Calculated properties

| formula | symmetry | case | method | remark | result |
|---|---|---|---|---|---|
| ordered MoSe0.25Te1.75 | P3m1 | - | rev-vdW-DF2 | - | calculated largest energy gap near the Fermi level 0.453 eV; calculated ε(lowest unoccupied) − ε(highest occupied) 0.453 eV |
| La4Pt4BiSb3 | P-43m | - | DFT (r2SCAN) | - | Voigt–Reuss–Hill shear modulus 29.73 GPa; isotropic Young's modulus in the Voigt–Reuss–Hill (VRH) scheme 80.28 GPa; highest Γ-point phonon frequency of the simulation cell 165.2 cm^-1; LaPtBi–LaPtSb mixing energy (F-43m endmembers as reference) 0.764 meV atom⁻¹; Voigt-Reuss-Hill Poisson ratio ν_VRH 0.350; isotropic aggregate VP 3.623 km s⁻¹ |
| GaAl2P3 | Imm2 | (100) face, 5.8 Å thick film | DFT (PBEsol) | - | E_vac − E_CBM 5.2 eV |
| Cd2Be2S3Te | P3m1 | (11-20) face, 7.8 Å thick film | DFT (PBEsol) | - | E_vac − E_CBM 3.7 eV |
| CaMgS2 | R-3m | (10-10) face, 5.6 Å thick film | PBE+D3 | - | ionization energy 4.6 eV |
| AuAg3 | P6_3/mmc | Ga_Au center, 1/6 substitution | PET-OMat-S (machine-learned potential) | - | substitution energy E_sub 0.1 eV |
| Al5PAs4 | Imm2 | (100) surface, 6.0 Å film | HSE06+D3(BJ) | - | calculated Eg 0.9 eV |
| ordered ZnS0.5Te0.5 | P3m1 | - | DFT (r2SCAN) | - | highest Γ-point phonon frequency of the simulation cell 300.6 cm^-1 |
| GeSi2 | P3m1 | V_Ge^{0} center (next to 4 Ge), 36-atom simulation cell | DFT (PBEsol) | - | calculated ε(lowest unoccupied) − ε(highest occupied) 0.000 eV |
| NbWSTe3 | P3m1 | - | rev-vdW-DF2 | - | electronic DOS in a window of about ±0.4 eV centered on the Fermi energy 0.520 states/eV per atom |
| reidite (ZrSiO4) | I41/a | (001) surface, 7.8 Å film | DFT (LDA) | - | E_vac − E_CBM 3.6 eV |
| MoSiC2 | P6_3mc | - | DFT (LDA) | - | E_f 0.3 eV atom⁻¹ |
| WGeSi | I4mm | (110) surface, 11.5 Å film | DFT (LDA) | - | WF 4.6 eV |
| ordered Sr0.5Ca0.5Br2 | R-3m | (11-20) face, 5.2 Å thick film | DFT (LDA) | - | E_vac − E_CBM 1.8 eV |
| SrZrPd4Ga4 | Cmm2 | Ag_Pd center (site 2 of 3), 1/12 substitution | PET-OMat-S (machine-learned potential) | - | substitution energy E_sub 1.1 eV |
| Pd3PAs | Pmm2 | - | DFT (PBE) | - | mean atomic volume 19 A^3/atom |
| FeB-type HfSi | - | - | DFT (PBE) | - | electronic DOS in a window of about ±0.2 eV centered on the Fermi energy 0.232 states/eV per atom |
| In2AlSb3 | I-4m2 | (100) face, 9.1 Å thick film | PBEsol+D3(BJ) | - | E_vac − E_CBM 3.8 eV |
| ZnAl2SiO6 | P-3m1 | Ga_Si center, 1/4 substitution | PBE+D3(BJ) | - | lattice constant a 2.964 angstrom; lattice parameter c 13.14 angstrom; doped-site bond distance d_avg, averaged over the 6 nearest neighbours 2.037 angstrom; per-atom volume change ΔV/V0 -2.885 % |
| ScBi2AlO6 | R3 | Sc_Bi^{0} center (site 2 of 2), 30-atom supercell, elemental reference states | RPBE | doubtful: it includes the strain energy of another functional's geometry | formation enthalpy -5.1 eV |
| ordered NiGe0.5Si0.5 | P2_1/m | - | DFT (PBE) | - | minimum interatomic distance 2.287 angstrom |
| LiAgTa2O6 | R3 | V_Ta^{0} center (site 2 of 2), 40-atom supercell, elemental reference states | PET-OMat-S (machine-learned potential) | - | formation enthalpy 13.0 eV |
| CdZnS2 | P3m1 | Ga substituting for Cd, 1 in 9 | optB88-vdW | - | calculated largest energy gap near the Fermi level 1.509 eV; calculated ε(lowest unoccupied) − ε(highest occupied) 0.000 eV |
| ordered Si2.5Ge0.5C2 | Cm | V_C^{0} center (site 1 of 2), 30-atom supercell, elemental reference states | DFT (r2SCAN) | - | formation enthalpy 2.6 eV |